First-principles data

compound  case  functional  remark  result
amorphous InGaZnO4  O atom (bonded to 2 Ga and 1 Zn; 3.74 Å from the defect) at an O vacancy holding one H (charge +1; as H on metal; the missing O was bonded to 2 Ga and 1 Zn; nearest metals Ga at 1.8 Å, Zn at 1.8 Å, Ga at 2.9 Å, Zn at 3.8 Å and Ga at 3.9 Å)  LAK on r²SCAN geometries  such values missed their lab check; a learned potential made the glass  ¹⁷O C_Q 4.12 MHz
amorphous In-Zn oxide (In:Zn = 1:3)  O atom (bonded to 4 Zn; 2.87 Å from the defect) at interstitial H (charge +1; as a hydroxyl; nearest metals Zn at 2.3 Å, Zn at 2.4 Å, Zn at 2.5 Å, Zn at 2.6 Å and Zn at 2.7 Å)  LAK on r²SCAN geometries  such values missed their lab check; a learned potential made the glass  ¹⁷O C_Q 1.42 MHz
amorphous indium gallium zinc oxide with an atomic ratio of In:Ga:Zn = 2:2:1  O atom (bonded to 1 In and 2 Ga at 1.85 to 2.15 Å), defect-free, melt-quenched sample 1  r²SCAN with semicore states  such values missed their lab check; a learned potential made the glass  ¹⁷O C_Q 4.34 MHz
amorphous indium gallium zinc oxide with an atomic ratio of In:Ga:Zn = 10:1:1  O atom (bonded to 4 In; 2.92 Å from the defect) (the lower in coupling of 2 such) at an O vacancy holding two H (charge +2; as one H on metal and a hydroxyl; the missing O was bonded to 4 In; nearest metals In at 2.1 Å, In at 2.2 Å, In at 2.3 Å, In at 2.3 Å and In at 3.4 Å)  HSE06 on r²SCAN geometries  such values missed their lab check; a learned potential made the glass  ¹⁷O C_Q 1.23 MHz
amorphous In-Ga-O with In:Ga = 3:1  O atom (bonded to 4 In at 2.17 to 2.35 Å), defect-free, melt-quenched sample 3  r²SCAN with semicore states  such values missed their lab check; a learned potential made the glass  ¹⁷O C_Q 2.43 MHz
Ga₂O₃ in the amorphous state  O atom (bonded to 3 Ga; 3.54 Å from the defect) at interstitial H (charge +1; as a hydroxyl; nearest metals Ga at 2.3 Å, Ga at 2.3 Å, Ga at 2.8 Å, Ga at 2.8 Å and Ga at 3.2 Å)  r²SCAN  such values missed their lab check; a learned potential made the glass  ¹⁷O C_Q 6.35 MHz; EFG asymmetry parameter η 0.37
amorphous In-Ga-Zn oxide (In:Ga:Zn = 2:1:1)  O atom (bonded to 2 In and 2 Zn; 2.56 Å from the defect) at an O vacancy holding two H (charge +2; as one H on metal and a hydroxyl; the missing O was bonded to 1 In, 1 Ga and 2 Zn; nearest metals In at 1.8 Å, Zn at 2.0 Å, Zn at 2.2 Å, Ga at 2.4 Å and Zn at 3.6 Å)  LAK on r²SCAN geometries  such values missed their lab check; a learned potential made the glass  ¹⁷O C_Q 3.08 MHz
amorphous indium gallium zinc oxide with an atomic ratio of In:Ga:Zn = 4:2:3  O atom (bonded to 3 In and 1 Ga; 4.00 Å from the defect) at an O vacancy holding two H (charge +2; as one H on metal and a hydroxyl; the missing O was bonded to 3 In and 1 Zn; nearest metals In at 2.0 Å, Zn at 2.1 Å, In at 2.3 Å, In at 2.7 Å and Ga at 3.1 Å)  HSE06 on r²SCAN geometries  such values missed their lab check; a learned potential made the glass; the sign means little, as η is near 1  ¹⁷O C_Q 2.37 MHz
amorphous In-Ga oxide (In:Ga = 2:1)  O atom (bonded to 2 In and 2 Ga; to 2 In and 1 Ga without the defect; 3.65 Å from the defect) at an O vacancy (charge +2; the missing O was bonded to 1 In and 2 Ga; nearest metals Ga at 2.3 Å, Ga at 2.4 Å, In at 2.4 Å, Ga at 3.1 Å and Ga at 3.1 Å)  r²SCAN  such values missed their lab check; a learned potential made the glass; the structure isn't a minimum in HSE06; includes a lasting rearrangement of the glass  ¹⁷O C_Q 3.71 MHz; EFG asymmetry parameter η 0.48
amorphous In-Ga-Zn oxide (In:Ga:Zn = 1:3:2)  O atom (bonded to 1 In, 1 Ga and 1 Zn at 1.85 to 2.17 Å), defect-free, quenched sample 1  r²SCAN  such values missed their lab check; a learned potential made the glass  ¹⁷O C_Q 6.10 MHz; EFG asymmetry parameter η 0.06
amorphous Ga-Zn-O with Ga:Zn = 5:1  O atom (bonded to 3 Ga; 2.56 Å from the defect) at interstitial H (charge -1; as H on metal; nearest metals Ga at 1.7 Å, Ga at 2.0 Å, Ga at 2.2 Å, Ga at 2.7 Å and Ga at 2.9 Å)  LAK on r²SCAN geometries  such values missed their lab check; a learned potential made the glass; usually not the lowest form at this charge  ¹⁷O C_Q 5.99 MHz
amorphous In-Zn-O with In:Zn = 5:1  O atom (bonded to 4 In at 2.15 to 2.26 Å), defect-free, melt-quenched sample 2  r²SCAN with semicore states  such values missed their lab check; a learned potential made the glass; the sign means little, as η is near 1  ¹⁷O C_Q -1.75 MHz
amorphous In-Zn-O with In:Zn = 2:1  O atom (bonded to 2 In and 2 Zn; 3.61 Å from the defect) at interstitial H (charge +1; as a hydroxyl; nearest metals Zn at 2.7 Å, In at 2.7 Å, In at 2.9 Å, Zn at 3.0 Å and In at 3.2 Å)  r²SCAN  such values missed their lab check; a learned potential made the glass  ¹⁷O C_Q -3.30 MHz; EFG asymmetry parameter η 0.77
amorphous indium gallium zinc oxide with an atomic ratio of In:Ga:Zn = 3:1:1  O atom (bonded to 2 In and 1 Zn; 2.84 Å from the defect) at interstitial H (charge +1; as a hydroxyl; nearest metals Ga at 2.4 Å, Zn at 2.7 Å, Zn at 2.8 Å, Zn at 2.9 Å and Ga at 3.0 Å)  r²SCAN  such values missed their lab check; a learned potential made the glass  ¹⁷O C_Q 5.46 MHz; EFG asymmetry parameter η 0.29
amorphous indium gallium zinc oxide with an atomic ratio of In:Ga:Zn = 4:1:1  O atom (bonded to 3 In and 1 Zn; 3.65 Å from the defect) at interstitial H (charge +1; as a hydroxyl; nearest metals Zn at 2.2 Å, Zn at 2.3 Å, In at 2.7 Å, In at 2.7 Å and In at 2.8 Å)  LAK on r²SCAN geometries  such values missed their lab check; a learned potential made the glass; includes a lasting rearrangement of the glass; the sign means little, as η is near 1  ¹⁷O C_Q 1.26 MHz
amorphous indium gallium zinc oxide with an atomic ratio of In:Ga:Zn = 2:1:3  O atom (bonded to 2 Ga and 1 Zn; 3.49 Å from the defect) at interstitial H (charge +1; as a hydroxyl; nearest metals Zn at 2.3 Å, Zn at 2.4 Å, Ga at 2.5 Å, In at 2.9 Å and In at 2.9 Å)  HSE06 on r²SCAN geometries  such values missed their lab check; a learned potential made the glass  ¹⁷O C_Q 3.99 MHz
amorphous indium gallium zinc oxide with an atomic ratio of In:Ga:Zn = 1:4:1  O atom (bonded to 1 In and 2 Ga at 1.83 to 2.16 Å) (the higher in coupling of 2 such), defect-free, melt-quenched sample 1  r²SCAN with semicore states  such values missed their lab check; a learned potential made the glass  ¹⁷O C_Q 5.42 MHz
amorphous Ga-Zn-O with Ga:Zn = 1:2  O atom (bonded to 3 Zn; to 4 Zn without the defect; 2.11 Å from the defect) at interstitial H (charge -1; as H on metal; nearest metals Ga at 1.5 Å, Zn at 2.2 Å, Zn at 2.3 Å, Zn at 2.9 Å and Zn at 3.4 Å)  LAK on r²SCAN geometries  such values missed their lab check; a learned potential made the glass; usually not the lowest form at this charge  ¹⁷O C_Q 3.82 MHz
amorphous In-Ga-Zn oxide (In:Ga:Zn = 3:1:2)  O atom (bonded to 3 In and 1 Zn at 2.02 to 2.26 Å) (the 2nd highest in coupling of 3 such), defect-free, quenched sample 4  r²SCAN  such values missed their lab check; a learned potential made the glass  ¹⁷O C_Q 1.17 MHz; EFG asymmetry parameter η 0.33
amorphous indium gallium zinc oxide with an atomic ratio of In:Ga:Zn = 1:3:6  O atom (bonded to 4 Zn; 3.16 Å from the defect) at an O vacancy holding one H (charge -1; as H on metal; the missing O was bonded to 1 Ga and 3 Zn; nearest metals Ga at 1.8 Å, Zn at 1.9 Å, Zn at 2.2 Å, Zn at 2.6 Å and Zn at 3.3 Å)  r²SCAN  such values missed their lab check; a learned potential made the glass; metals trap two of the electrons, and in HSE06 such forms are almost never as stable as charge +1; the sign means little, as η is near 1  ¹⁷O C_Q 2.18 MHz; EFG asymmetry parameter η 0.94
amorphous In-Ga-O with In:Ga = 1:5  O atom (bonded to 3 Ga; 3.16 Å from the defect) at interstitial H (charge +1; as a hydroxyl; nearest metals Ga at 2.3 Å, Ga at 2.4 Å, Ga at 2.5 Å, Ga at 2.8 Å and Ga at 3.4 Å)  HSE06 on r²SCAN geometries  such values missed their lab check; a learned potential made the glass; includes a lasting rearrangement of the glass  ¹⁷O C_Q 6.02 MHz
amorphous In-Zn oxide (In:Zn = 1:1)  O atom (bonded to 3 In and 1 Zn; 3.86 Å from the defect) at interstitial H (charge -1; as a hydroxyl; nearest metals Zn at 2.4 Å, Zn at 2.6 Å, Zn at 2.7 Å, Zn at 2.7 Å and Zn at 2.9 Å)  r²SCAN  such values missed their lab check; a learned potential made the glass; it may ionize in a larger cell; metals trap two of the electrons, and in HSE06 such forms are almost never as stable as charge +1; includes a lasting rearrangement of the glass  ¹⁷O C_Q -2.13 MHz; EFG asymmetry parameter η 0.45
amorphous In-Zn-O with In:Zn = 1:5  O atom (bonded to 3 Zn; 3.47 Å from the defect) at an O vacancy (charge 0; the missing O was bonded to 1 In and 3 Zn; nearest metals Zn at 1.7 Å, Zn at 1.8 Å, Zn at 2.1 Å, In at 2.2 Å and Zn at 2.9 Å)  r²SCAN  such values missed their lab check; a learned potential made the glass; it may ionize in a larger cell  ¹⁷O C_Q 4.14 MHz; EFG asymmetry parameter η 0.53
amorphous Ga-Zn-O with Ga:Zn = 1:5  O atom (bonded to 1 Ga and 3 Zn; 3.43 Å from the defect) at interstitial H (charge +1; as a hydroxyl; nearest metals Ga at 2.3 Å, Zn at 2.6 Å, Ga at 2.7 Å, Zn at 2.9 Å and Zn at 3.1 Å)  LAK on r²SCAN geometries  such values missed their lab check; a learned potential made the glass  ¹⁷O C_Q -2.46 MHz